Simulation summary

| Formula | Symmetry | Case | Functional | Excess volume of the cell with one added Mg atom over the pristine cell [Å³] | Change in total cell magnetisation on addition of one magnesium atom [μB] |
|---|---|---|---|---|---|
| Pb3SnTe4 | #123 | Mg interstitial (Mg_i) | r2SCAN+rVV10 | 31.5 | 0.00 |